First-principles data

Q: What does PBEsol on HSE06 geometries give for the Mg(Zr)–V(O) center in m-zirconia (charge -1, spin 1/2, on the O site with 3 Zr at a mean 2.09 Å, about C1 symmetry, nucleus: Zr with 6 O at 2.05 to 2.26 Å, 3.43 Å from the atom with the most spin) (remark: not checked against measurements)?
A: The ⁹¹Zr quadrupole coupling constant C_Q is -44.0 MHz.